[r2SCAN] Sc5RhPt4 [P4/mmm]: Sc 3d orbital occupancy per atom = 1.8, normalized first moment of the occupied Sc 3d projected density of states about EF = -3.04 eV, Rh 4d orbital occupancy per atom = 8.4, normalized first moment of the occupied Rh 4d projected density of states about EF = -2.91 eV, Pt 5d orbital occupancy per atom = 9.0, normalized first moment of the occupied Pt 5d projected density of states about EF = -3.85 eV
[r2SCAN+rVV10] Hg2CrTa2S6 [C2/m]: magnetic moment at the Cr site = 2.45 μ_B, magnetic moment at the Ta site = -0.18 μ_B